Simulation summary

At the rev-vdW-DF2 level, CTe3Se (Cm, No. 8) (keeping the CTe3S lattice) shows a mean distance to the nearest neighbour of 2.417 Å and a mean distance from the Se site to its 2 nearest neighbours of 2.701 Å.

According to r²SCAN+rVV10, ordered Sn0.5Ge0.5S0.25Se0.75 (Pm, No. 6) (+2.25% shear, axes [001] and [100]) has a mean distance to the nearest neighbour of 2.581 Å, a shortest distance from Se to its first shell of neighbours of 2.525 Å and a longest distance from Se to its first shell of neighbours of 2.799 Å.

At the r2SCAN level, ordered NiGe0.125Si0.875 (Cm, No. 8) (+1.6% (001) biaxial strain, out-of-plane dimension fixed) shows a mean distance to the nearest neighbour of 2.288 Å, a shortest distance from Ge to its first shell of neighbours of 2.337 Å and a longest distance from Ge to its first shell of neighbours of 2.731 Å.

At the PBE level, zinc-blende GaP (F-43m, No. 216) (+2.4% (001) biaxial strain, out-of-plane dimension fixed) shows a mean distance to the nearest neighbour of 2.421 Å, a shortest distance from P to its first shell of neighbours of 2.421 Å and a longest distance from P to its first shell of neighbours of 2.421 Å.

According to PBE+D3(BJ), Bi7AsSe4 (P3m1, No. 156) (+4.5% shear, axes [1-100] and [0001]) has a mean distance to the nearest neighbour of 2.959 Å, a shortest distance from Se to its first shell of neighbours of 2.911 Å and a longest distance from Se to its first shell of neighbours of 3.395 Å.

According to PBEsol, Si5GeN8 (Cc) (+4.5% shear strain between [001] and [010]) has a mean distance to the nearest neighbour of 1.744 Å, a shortest distance from Si to its first shell of neighbours of 1.718 Å and a longest distance from Si to its first shell of neighbours of 1.771 Å.

According to r²SCAN+D3(BJ), SnPtSe4 (P3m1, No. 156) (keeping the SnPtS4 lattice) has a mean distance to the nearest neighbour of 2.556 Å and a mean distance from the Se site to its 3 nearest neighbours of 2.557 Å.

According to PBE+D3(BJ), VSeTe (P-6m2) (on the lattice of MoSeTe) has a mean distance to the nearest neighbour of 2.590 Å and a mean distance from the V site to its 6 nearest neighbours of 2.590 Å.